Calculated properties

According to r²SCAN+rVV10, C₆H₁₀N₂Na₂O₁₀S₂Zn (No. 14) has an electron density-of-states effective mass of 1.4 m_e, a conduction band effective density of states N_c at room temperature of 4.2e+19 per cm³, an energy difference between the first and second conduction bands of 0.11 eV, an effective hole mass of 11 m_e, a hole density-of-states effective mass of 6.7 m_e and a 300 K effective density of valence-band states N_V of 4.3e+20 per cm³.

At the r2SCAN meta-GGA level, SrCa₃S₄ (No. 123) shows an electron density-of-states effective mass of 1.0 m_e, a conduction band effective density of states N_c at room temperature of 2.6e+19 per cm³, an energy difference between the first and second conduction bands of 0.00 eV, an effective hole mass of 0.90 m_e, a hole density-of-states effective mass of 1.7 m_e and a 300 K effective density of valence-band states N_V of 5.4e+19 per cm³.

According to r²SCAN+rVV10, C₂₁H₂₅NO₆ (No. 1) has an electron density-of-states effective mass of 15 m_e, a conduction band effective density of states N_c at room temperature of 1.5e+21 per cm³, an energy difference between the first and second conduction bands of 1.03 eV, an effective hole mass of 15 m_e, a hole density-of-states effective mass of 12 m_e and a 300 K effective density of valence-band states N_V of 1.1e+21 per cm³.

At the r²SCAN+rVV10 level, Cs₂RbCd₂Br₇ (No. 139) shows an electron density-of-states effective mass of 0.46 m_e, a conduction band effective density of states N_c at room temperature of 7.7e+18 per cm³, an energy difference between the first and second conduction bands of 1.33 eV, an effective hole mass of 3.4 m_e, a hole density-of-states effective mass of 7.3 m_e and a 300 K effective density of valence-band states N_V of 4.9e+20 per cm³.

At the r2SCAN meta-GGA level, YbAl₂S₄ (No. 66) shows an electron density-of-states effective mass of 0.91 m_e, a conduction band effective density of states N_c at room temperature of 2.2e+19 per cm³, an energy difference between the first and second conduction bands of 0.25 eV and an energy separation between the two highest valence bands of 0.00 eV.

According to r2SCAN meta-GGA, BaCuSi₂O₆ (No. 139) has an electron density-of-states effective mass of 17 m_e, a conduction band effective density of states N_c at room temperature of 1.8e+21 per cm³, a splitting between the lowest CB and the next like-spin CB of 1.94 eV, an effective hole mass of 19 m_e, a hole density-of-states effective mass of 21 m_e and a 300 K effective density of valence-band states N_V of 2.4e+21 per cm³.

According to r2SCAN meta-GGA, CsRbCuF₄ (No. 63) has an electron density-of-states effective mass of 7.4 m_e, a conduction band effective density of states N_c at room temperature of 5.1e+20 per cm³, a splitting between the lowest CB and the next like-spin CB of 0.15 eV, an effective hole mass of 1.8 m_e, a hole density-of-states effective mass of 3.8 m_e and a 300 K effective density of valence-band states N_V of 1.8e+20 per cm³.

According to r²SCAN+rVV10, Pm₆US₁₂ (No. 148) has an electron density-of-states effective mass of 20 m_e, a conduction band effective density of states N_c at room temperature of 2.3e+21 per cm³, an energy difference between the first and second conduction bands of 0.33 eV, an effective hole mass of 3.8 m_e, a hole density-of-states effective mass of 8.9 m_e and a 300 K effective density of valence-band states N_V of 6.7e+20 per cm³.